[PBEsol] palladium silver sulfide PdAg2S (space group Cmcm): ratio of the highest to the lowest resistivity by direction = 5.16, phonon-limited resistivity at 300 K along the best direction = 21.35 μΩ cm, Drude lifetime of the electrons at 300 K = 17.9 fs, plasma energy in PBEsol = 2.60 eV, phonon-limited resistivity at 77 K by Ziman's formula = 8.35 μΩ cm, rise of the phonon-limited resistivity with temperature at 300 K = 0.35 % per K